DFT results

Task: estimate the PET-OMat-S (machine-learned potential) result for Cd2SiGeO6 in R-3, no. 148 (remark: without LO-TO splitting).
Answer: maximum zone-center phonon frequency (no LO-TO splitting) 737 cm-1